Computed values

r2SCAN+rVV10 gives the ligand transfer Cl* + Ga(CH3)3 → CH3* + GaCl(CH3)2, which hands CH3 to a top Ni atom (originally bonded to 5 Cl) on NiCl₂ (101̄4) surface (1.44 nm² supercell) a ZPE correction to the adsorption energy before reaction of 0.01 eV. r2SCAN+rVV10 gives the ligand transfer F* + AlH(CH3)2 → H* + AlF(CH3)2, which hands H to a top Al atom (originally bonded to 5 F) on α-AlF₃(011̄2) at its fivefold-coordinated site (1.92 nm² supercell) a ZPE correction to the adsorption energy before reaction of 0.07 eV and a zero-point energy correction to the reaction energy, from separated reactants to separated products of 0.02 eV. r2SCAN+rVV10 gives the reaction NH3(g) + CH3* → NH2* + CH4(g) (exchange with a surface group; the molecule's H atom bonds to the surface group's C atom, and the rest of the molecule stays on the surface) at a surface Ga atom on otherwise bare GaN(101̄0) (adjacent N-H group, surface supercell of 1.32 nm²) a ZPE correction to the adsorption energy of the unreacted adsorbed state of 0.13 eV and a zero-point energy correction to the reaction energy from the separated reactants to the separated products of 0.00 eV. r2SCAN+rVV10 predicts that the reaction O-SnMe3* + H2O → O-SnMe2(OH)* + CH4 (co-reactant's ligand exchange; following O-H* + SnMe4 → O-SnMe3* + CH4; the grafted Sn is bonded to one O of the surface) on hydroxylated rutile SnO₂(110) with 4.7 terminal OH and 4.7 μ-OH per nm² (1.29 nm² supercell) (remark: sensitive to the slab's thickness) has a ZPE correction to the adsorption energy of the unreacted adsorbed state of 0.11 eV. r2SCAN+rVV10 predicts that the reaction O-Sn(NMe2)3* + H2O → O-Sn(NMe2)2(OH)* + HNMe2 (co-reactant's ligand exchange; following O-H* + Sn(NMe2)4 → O-Sn(NMe2)3* + HNMe2; the grafted Sn is bonded to one O and one OH of the surface) on hydroxylated β-Ga2O3(010), with 5.8 terminal OH and 5.8 bridging OH per nm² (1.37 nm² cell) (remark: the reference surface relaxed to a lower form) has a ZPE correction to the adsorption energy of the unreacted adsorbed state of 0.12 eV and a zero-point energy correction to the reaction energy from the separated reactants to the separated products of 0.11 eV. r2SCAN+rVV10 gives the etch step HBr(g) → Br (on 2 La) + H (on 1 O), with the surface's La-O formed (HBr splitting its H-Br bond, starting over La and O) on bare hexagonal La2O3(0001) (1.20 nm² cell) a ZPE correction to the adsorption energy before reaction of 0.04 eV and a reaction ZPE change, ΔZPE_rxn (product minus separated reactants) of 0.16 eV. r2SCAN+rVV10 gives the etch step *In + *OH + HF(g) → *In-F + H2O(g) (HF turning OH into H2O) on hydroxylated bixbyite In2O3(111), with 3.4 bridging OH per nm² (1.78 nm² cell) a zero-point energy correction to the adsorption energy prior to reaction of 0.04 eV and a zero-point energy correction to the reaction energy from separated reactants to separated products of 0.02 eV. r2SCAN+rVV10 predicts that the ligand transfer F* + BFCl2 → Cl* + BF2Cl, which hands Cl to a top Li atom (originally bonded to 5 F) on LiF (100) surface (1.18 nm² supercell) has a ZPE correction to the adsorption energy before reaction of 0.01 eV and a zero-point energy correction to the reaction energy, from separated reactants to separated products of 0.02 eV. r2SCAN+rVV10 gives the etch step (*N)HfF3 + HCl(g) → *NH + HfClF3(g) (HCl breaking the last Hf-N back bond; once the site has reacted with 2 HF; Hf in place of the reacting Si atom; the site also has a dative bond to *NH2) on β-Si₃N₄(0001) with surface densities of 6.0 NH₂/nm² and 6.0 NH/nm² (1.50 nm² supercell) (remark: a proton is already shared or passed in the adsorbed state) a ZPE correction to the adsorption energy before reaction of 0.19 eV. r2SCAN+rVV10 gives the ligand transfer F* + HBr → Br* + HF, which hands Br to a top Mg atom (originally bonded to 5 F) on MgF2(110) (1.58 nm² cell) a ZPE correction to the adsorption energy before reaction of 0.04 eV. r2SCAN+rVV10 predicts that the reaction AsH3(g) + Cl* → AsH2* + HCl(g) (exchange with a surface group; the two bonds swap partners) at a surface Ge atom on chlorine-terminated Ge(001)-2×1 surface (2.56 nm² supercell) has a ZPE correction to the adsorption energy of the unreacted adsorbed state of 0.02 eV and a zero-point energy correction to the reaction energy from the separated reactants to the separated products of -0.01 eV. r2SCAN+rVV10 gives the ligand transfer F* + TiCl4 → Cl* + TiFCl3, which hands Cl to a top Zr atom (originally bonded to 5 F and 3 O; already with 2 Cl in place of as many F) on fluorinated (1̄11) facet of m-ZrO₂ carrying 18.0 F per square nanometre (1.33 nm² supercell) (remark: other bonds change too; the starting surface has a lower form; the surface is metastable, as it has a lower form) a ZPE correction to the adsorption energy before reaction of 0.03 eV.